crystal	space group	method	result
Mg2P2Se6	R-3, #148	HSE06	calculated direct band gap 3.06 eV; calculated band gap with SOC 3.05 eV; calculated density 3.60 g/cm³; decomposition energy (negative if stable) -94 meV per atom
Ni2InGa	P63/mmc, #194	r²SCAN	total magnetic moment per atom 0.0 μB per atom
Hf3RuSi3	Cmcm, #63	r²SCAN	shear modulus G 104 GPa; modulus of elasticity in tension 261 GPa
CuPSe2	C2/c	the study of doping limits (r²SCAN+rVV10, against HSE06's band edges)	lowest Fermi level attainable by p-type doping, referenced to the VBM -1.13 eV; depth of the n-type pinning level below the bottom of the conduction band 0.49 eV